Compound; Symmetry; Functional; Result
NaAuTe; P63/mmc; r2SCAN+rVV10; "Bader partial charge averaged over Na sites 0.87 e; Bader partial charge averaged over Au sites -0.48 e; Bader partial charge averaged over Te sites -0.38 e"
trigonal Sr2H3I; P-3m1; DFT (r2SCAN); "Bader partial charge averaged over Sr sites 1.50 e; Bader partial charge averaged over H sites -0.74 e; Bader partial charge averaged over I sites -0.79 e"